Within BEEF-vdW, Ag_Cu× (site 1 of 2) in AgCu4F8 (C2/m) (26-atom simulation cell) is found to have a net spin magnetization integrated over the cell of 5.996 μB and a largest local magnetic moment (spin contribution) of 0.647 μB.